Computed values

Q: What does BEEF-vdW give for InAlCl6 (#5) (-0.5% biaxial strain in the (001) plane)?
A: The energy relative to the unstrained cell is 0.458 meV/atom and the mean in-plane stress, positive in tension is -0.368 GPa.

Q: What does LDA give for Ga5AlP4As2 (#156)?
A: The hole mass (harmonic mean over directions) is 0.192 m_e.

Q: What does r²SCAN+SOC give for AgMg2Ga (#160)?
A: The mean Fermi velocity is 8.894 10⁵ m/s.

Task: estimate the HSE result for gallium arsenide (GaAs) (#36).
Answer: calculated band gap 1.28 eV
In experiments on GaAs (F-43m), the band gap is 1.4 eV (300 K).

Q: What does r²SCAN give for Ba2SSe (#123)?
A: The lowest optical phonon at the zone centre (negative if imaginary) is 58.10 cm⁻¹, the mean electronic relative permittivity is 4.566, the mean lattice thermal conductivity at 300 K is 4.803 W/(m K), the lattice thermal conductivity across the c axis at 300 K is 4.817 W/(m K), the lattice thermal conductivity along the c axis at 300 K is 4.775 W/(m K) and the mean lattice thermal conductivity at 300 K with a single isotope of each element is 4.839 W/(m K).

Task: estimate the HLE16 result for KGaAsH (P3m1).
Answer: mean electronic relative permittivity 6.214 and long-wavelength refractive index (mean over directions) 2.493

Task: estimate the PET-MAD-S 1.6 (machine-learned potential) result for LaOsSi3 (#107).
Answer: lowest optical phonon at the zone centre (negative if imaginary) 102.7 cm⁻¹

Task: estimate the CHGNet 0.3.0 (machine-learned potential) result for rocksalt zirconium carbide (#225) (+2% uniaxial strain along [111], other dimensions held).
Answer: energy relative to the unstrained cell 4.343 meV/atom and uniaxial stress, positive in tension 5.476 GPa